Simulation summary

Formula; Symmetry; Case; Method; Result
MgY2ScN; P4/mmm; -; HISS; "density of states within about 0.2 eV of the Fermi level 0.368 states/eV per atom; shear modulus (Hill average) 62.55 GPa; Young's modulus (Hill average) 150.5 GPa; elastic constant C11 148.8 GPa; elastic constant C12 24.84 GPa; elastic constant C13 66.03 GPa"
HfTiTe4; P2/m; at 6 GPa; r2SCAN+rVV10; density of states within about 0.2 eV of the Fermi level 0.321 states/eV per atom
ScAu₄Al; F-43m; -; LDA; density of states within about 0.2 eV of the Fermi level 0.326 states/eV per atom
ordered W₀.₅Mo₀.₅O₂; Imm2; -; SOGGA; density of states within about 0.2 eV of the Fermi level 0.465 states/eV per atom